DFT results

Formula  Symmetry  Method  Result
LiVHP3O10  #13  r2SCAN+U  number of 3d electrons per vanadium atom in filled states 3.0; occupied V 3d band center relative to the valence band maximum -2.18 eV; number of 1s electrons per hydrogen atom in filled states 0.4; occupied H 1s band center relative to the valence band maximum -9.12 eV; number of 3p electrons per phosphorus atom in filled states 1.0; occupied P 3p band center relative to the valence band maximum -6.90 eV
HfTa3Co2  #42  r²SCAN  number of 5d electrons per hafnium atom in filled states 3.2; occupied Hf 5d band center relative to the Fermi level -2.22 eV; number of 5d electrons per tantalum atom in filled states 4.0; occupied Ta 5d band center relative to the Fermi level -2.13 eV; number of 3d electrons per cobalt atom in filled states 7.9; occupied Co 3d band center relative to the Fermi level -2.11 eV
V3Cr2  #139  r²SCAN  number of 3d electrons per vanadium atom in filled states 3.9; occupied V 3d band center relative to the Fermi level -1.52 eV; number of 3d electrons per chromium atom in filled states 5.2; occupied Cr 3d band center relative to the Fermi level -1.61 eV
Mg2Ag5Au  #55  r²SCAN  number of 4d electrons per silver atom in filled states 9.9; occupied Ag 4d band center relative to the Fermi level -5.09 eV; number of 5d electrons per gold atom in filled states 9.8; occupied Au 5d band center relative to the Fermi level -4.83 eV
Rb3AuBi2  #15  r2SCAN+rVV10  number of 6p electrons per bismuth atom in filled states 4.0; occupied Bi 6p band center relative to the valence band maximum -1.71 eV
ZrCuGa5  #123  r²SCAN  number of 4d electrons per zirconium atom in filled states 3.3; occupied Zr 4d band center relative to the Fermi level -3.04 eV; number of 3d electrons per copper atom in filled states 9.6; occupied Cu 3d band center relative to the Fermi level -4.43 eV; number of 4s electrons per gallium atom in filled states 1.1; occupied Ga 4s band center relative to the Fermi level -6.89 eV
PbGe2O6  #162  r²SCAN  number of 4p electrons per germanium atom in filled states 0.9; occupied Ge 4p band center relative to the valence band maximum -4.23 eV; number of 2p electrons per oxygen atom in filled states 4.9; occupied O 2p band center relative to the valence band maximum -2.43 eV
YSc3Ir2  Pmc21  r²SCAN  number of 4d electrons per yttrium atom in filled states 2.1; occupied Y 4d band center relative to the Fermi level -2.30 eV; number of 3d electrons per scandium atom in filled states 1.8; occupied Sc 3d band center relative to the Fermi level -2.14 eV; number of 5d electrons per iridium atom in filled states 8.2; occupied Ir 5d band center relative to the Fermi level -2.84 eV
W2IrB2  Immm  r²SCAN  number of 5d electrons per tungsten atom in filled states 4.9; occupied W 5d band center relative to the Fermi level -3.88 eV; number of 5d electrons per iridium atom in filled states 7.8; occupied Ir 5d band center relative to the Fermi level -4.54 eV; number of 2p electrons per boron atom in filled states 2.6; occupied B 2p band center relative to the Fermi level -5.76 eV
Ta2PdAl3  #194  r²SCAN  number of 5d electrons per tantalum atom in filled states 4.1; occupied Ta 5d band center relative to the Fermi level -1.90 eV; number of 4d electrons per palladium atom in filled states 9.2; occupied Pd 4d band center relative to the Fermi level -4.36 eV; number of 3p electrons per aluminum atom in filled states 2.3; occupied Al 3p band center relative to the Fermi level -3.84 eV
Cs2K2RuO4  #12  r²SCAN  number of 5p electrons per cesium atom in filled states 5.9; occupied Cs 5p band center relative to the valence band maximum -8.62 eV; number of 3p electrons per potassium atom in filled states 5.9; occupied K 3p band center relative to the valence band maximum -13.91 eV; number of 4d electrons per ruthenium atom in filled states 6.0; occupied Ru 4d band center relative to the valence band maximum -3.16 eV
InRuO4  #13  r²SCAN  number of 2p electrons per oxygen atom in filled states 4.8; occupied O 2p band center relative to the valence band maximum -3.42 eV
Sr4GeBr4  #12  r2SCAN+rVV10  number of 4s electrons per germanium atom in filled states 1.7; occupied Ge 4s band center relative to the valence band maximum -7.25 eV; number of 4p electrons per germanium atom in filled states 4.6; occupied Ge 4p band center relative to the valence band maximum -0.88 eV; number of 4p electrons per bromine atom in filled states 5.7; occupied Br 4p band center relative to the valence band maximum -5.44 eV
Ca3LaFe4O12  #6  r2SCAN+U  number of 2p electrons per oxygen atom in filled states 5.1; occupied O 2p band center relative to the Fermi level -2.97 eV
KTiTaO5  Pnma  r²SCAN  number of 2p electrons per oxygen atom in filled states 4.9; occupied O 2p band center relative to the valence band maximum -1.91 eV
V2RhPd2Pt  Pmc21  r²SCAN  number of 5d electrons per platinum atom in filled states 8.9; occupied Pt 5d band center relative to the Fermi level -4.02 eV
CaSc2  #129  r²SCAN  number of 3d electrons per scandium atom in filled states 1.9; occupied Sc 3d band center relative to the Fermi level -0.79 eV
C7H4CuNS2  #82  r2SCAN+rVV10  number of 2p electrons per nitrogen atom in filled states 3.7; occupied N 2p band center relative to the valence band maximum -5.96 eV; number of 1s electrons per hydrogen atom in filled states 0.7; occupied H 1s band center relative to the valence band maximum -6.82 eV; number of 3d electrons per copper atom in filled states 9.7; occupied Cu 3d band center relative to the valence band maximum -1.63 eV
In8GaSn2  Immm  r²SCAN  number of 5s electrons per indium atom in filled states 1.3; occupied In 5s band center relative to the Fermi level -4.55 eV; number of 5p electrons per indium atom in filled states 1.7; occupied In 5p band center relative to the Fermi level -3.73 eV; number of 4s electrons per gallium atom in filled states 1.4; occupied Ga 4s band center relative to the Fermi level -4.97 eV
Na5GaPb2  #11  r²SCAN  number of 4s electrons per gallium atom in filled states 1.3; occupied Ga 4s band center relative to the valence band maximum -6.11 eV; number of 4p electrons per gallium atom in filled states 2.2; occupied Ga 4p band center relative to the valence band maximum -2.43 eV; number of 6s electrons per lead atom in filled states 1.6; occupied Pb 6s band center relative to the valence band maximum -8.36 eV
CaMg14MnO16  #47  r2SCAN+U  number of 3d electrons per manganese atom in filled states 5.2; occupied Mn 3d band center relative to the valence band maximum -2.78 eV; number of 2p electrons per oxygen atom in filled states 5.5; occupied O 2p band center relative to the valence band maximum -4.25 eV
Rb3Pb2PuS6  #12  r2SCAN+rVV10  number of 4p electrons per rubidium atom in filled states 6.0; occupied Rb 4p band center relative to the valence band maximum -10.80 eV; number of 6s electrons per lead atom in filled states 1.9; occupied Pb 6s band center relative to the valence band maximum -6.60 eV; number of 6p electrons per lead atom in filled states 1.5; number of 6d electrons per plutonium atom in filled states 2.6
AgBi2IrO8  Cmmm  r²SCAN  number of 4d electrons per silver atom in filled states 9.3; occupied Ag 4d band center relative to the Fermi level -3.55 eV; number of 6s electrons per bismuth atom in filled states 1.4; occupied Bi 6s band center relative to the Fermi level -9.24 eV; number of 6p electrons per bismuth atom in filled states 1.1; occupied Bi 6p band center relative to the Fermi level -5.16 eV
BaPtAuAl5  Imm2  r²SCAN  number of 3p electrons per aluminum atom in filled states 2.3; occupied Al 3p band center relative to the Fermi level -3.58 eV